MoCuAl2 in P4/mmm by PET-MAD-S 1.6 (machine-learned potential) -> cell volume per atom 13.8 A^3/atom
Al3B4P5As2 in Imm2 by PET-OMAD-S+D3(BJ) (machine-learned potential) -> cell volume per atom 15.2 A^3/atom
Ta4Ru in I4/m by PBEsol -> cell volume per atom 16.7 A^3/atom
Ru6CuRhAl16 in C2/m, +1% (001) biaxial strain by r²SCAN -> cell volume per atom 13.9 A^3/atom